Computed values

Calculations on Al on In's site with added H (charge +1; 3.5 Å into the amorphous In2O3 from the interface; nearest its centre are O at 1.5 Å, Al at 1.6 Å and H at 1.6 Å) in a stack of HfO2 on In2O3 (both amorphous) with PBEsol on HSE06 geometries (remark: atoms' shifts narrowly missed their lab check; one small model of the interface; includes a wider rearrangement of the stack) yield an initial-state In 3d binding-energy shift caused by the defect (one atom 3.2 Å from the defect's centre) of -0.16 eV, an initial-state In 3d binding-energy shift caused by the defect (one atom 3.3 Å from the defect's centre) of 0.40 eV, an initial-state O 1s binding-energy shift caused by the defect (one atom 3.3 Å from the defect's centre) of 0.38 eV, an initial-state O 1s binding-energy shift caused by the defect (one atom 3.4 Å from the defect's centre) of 0.36 eV, an initial-state O 1s binding-energy shift caused by the defect (one atom 4.0 Å from the defect's centre) of 0.08 eV and an initial-state In 3d binding-energy shift caused by the defect (one atom 4.1 Å from the defect's centre, the lower in value of 2 sorts there) of 0.24 eV.
Calculations on an O vacancy with added H (charge +3; 1.1 Å into the amorphous In3GaZn2O8 from the interface; nearest its centre are H at 0.0 Å, O at 1.0 Å and O at 1.7 Å) in a stack of HfO2 on In3GaZn2O8 (both amorphous) with PBEsol on HSE06 geometries (remark: atoms' shifts narrowly missed their lab check; one small model of the interface; includes a wider rearrangement of the stack; atoms move off their sites; the passivant doesn't stay bonded at the defect) yield an initial-state In 3d binding-energy shift caused by the defect (one atom 2.9 Å from the defect's centre) of 0.66 eV, an initial-state O 1s binding-energy shift caused by the defect (one atom 2.9 Å from the defect's centre) of 0.64 eV, an initial-state Hf 4f binding-energy shift caused by the defect (one atom 2.9 Å from the defect's centre) of 0.74 eV, an initial-state O 1s binding-energy shift caused by the defect (one atom 3.0 Å from the defect's centre) of 0.65 eV, an initial-state O 1s binding-energy shift caused by the defect (one atom 3.2 Å from the defect's centre) of 1.14 eV and an initial-state O 1s binding-energy shift caused by the defect (one atom 3.3 Å from the defect's centre) of 0.45 eV.